hexagonal LaCu$_4$Ga$_6$ (space group P-6m2), Cd substituting for Ga (Cd$_{Ga}$) (12-fold site), substituted fraction x = 1/18
functional: r2SCAN+SOC
remark: doubtful: it includes the strain energy of another functional's geometry
energy of substitution: 0.3 eV